α-cristobalite SiO2(101) with 4.9 F per nm², etch step (*O)3SiF + H(g) → (*O)2SiF• + *OH (H• breaking the Si-O back bond, from the O side), 1.63 nm² cell by transition-state theory on HSE06-D3(BJ)//r²SCAN+rVV10 with a CCSD(T) cluster correction (remark: this method missed its lab check on barriers; a lower path may exist; semilocal DFT tends to lower or remove radicals' barriers) → log10 of the rate of crossing the barrier in s⁻¹ (from the gas at 1 Torr, per free site, 25 °C) -29.4, log10 of the rate of crossing the barrier in s⁻¹ (from the gas at 1 Torr, per free site, 250 °C) -14.5, log10 of the rate of crossing the barrier in s⁻¹ (from the gas at 1 Torr, per free site, 600 °C) -6.6